Computed values

According to DFT (r2SCAN), MgAg2O2 (#92) has a magnetic moment per atom of 0.00 Bohr magnetons per atom.
According to r²SCAN+U+rVV10, Cu8Ca3O11 (#10) has a ΔEf of -1.45 eV per atom.
According to DFT (r2SCAN), V3Te (#223) has a magnetic moment per atom of 0.00 Bohr magnetons per atom.
According to DFT (r2SCAN), MgCuOF2 (#1) has a site magnetic moment (max.) of 0.61 μB, a saturation magnetization of 0.00 T and a ferromagnetic stabilization energy relative to the lowest competing magnetic order of -73 meV per magnetic atom.
According to DFT (r2SCAN), RuSi2O6 (#15) has a magnetic moment per atom of 0.00 Bohr magnetons per atom.
According to DFT (r2SCAN), W16Ti17B32C17 (#187) has a volume per atom of 9.3 Å³/atom.
At the DFT (r2SCAN) level, AgTmKO2 (#11) shows a volume per atom of 15.9 Å³/atom.
According to DFT (r2SCAN), Mo3Ru2Au3O15 (#143) has a magnetic moment per atom of 0.00 Bohr magnetons per atom.
At the r²SCAN+DMFT on the frontier bands at 600 K level, V2O3 (divanadium trioxide) (#60) (bands: r2scan, kelvin: 600) shows an instantaneous local moment √⟨m_z²⟩ from DMFT for the frontier bands of 1.98 μB.
At the r²SCAN+rVV10 level, VTi4Te4 (#87) shows a volume per atom of 21.1 Å³/atom.
At the hybrid DFT (HSE06) level, CaPbBi2O8 (P2) shows a HSE06 bulk modulus of 121 GPa, a shear modulus (HSE06) of 48 GPa and a modulus of elasticity (HSE06) of 126 GPa.
At the DFT (r2SCAN) level, Li3Be2PO4F4 (#82) (NM calculation) shows a volume per atom of 10.1 Å³/atom.
At the r²SCAN+U level, FeRuB2O6 (#148) shows a ΔEf of -2.00 eV per atom.
According to r²SCAN+U+rVV10, CuGaC2O6 (#5) has a magnetic moment per atom of 0.00 Bohr magnetons per atom.
According to r²SCAN+U+rVV10, magnesium manganese orthosilicate olivine(100) surface has an ionization potential (IP) of 4.58 eV.
According to DFT (r2SCAN), the (110) surface of NaAsN2 (I-42d) has a surface energy per unit area of 1.39 J m⁻².
According to r²SCAN+rVV10, Ru3P4 (#31) has a magnetic moment per atom of 0.01 Bohr magnetons per atom.
According to DFT (r2SCAN), Ni5Sr10O19 (#12) has a density of 5.52 g/cc, a formation energy with respect to competing phases of 30 meV/atom, a cohesive energy Ec of 5.05 eV per atom and a DOS at EF of 0.16 per eV per atom.
According to r²SCAN+rVV10, InCsO2(112) surface (#122) has a surface energy per unit area of 0.99 J m⁻².
At the DFT (r2SCAN) level, BeCdO2 (#113) shows a volume per atom of 10.2 Å³/atom.
According to r²SCAN+rVV10, MgSr2P2 (#36) has a volume per atom of 26.6 Å³/atom.
At the G₀W₀@r²SCAN level, SnPbCs2 (#15) (start: r²SCAN) shows a minimum direct band gap Eg (G0W0 on r2SCAN) of 1.86 eV and an Eg,dir − Eg (G0W0 on r2SCAN) of 0.13 eV.
At the DFT-PBEsol level, BiSnMn2 (#62) shows a PBEsol saturation magnetization μ_0M_s of 0.87 T.
According to r²SCAN+rVV10, the (01-15) surface of Ag2BiIO6 (R-3) (remark: may be polar) has a surface energy per unit area of 0.87 J m⁻².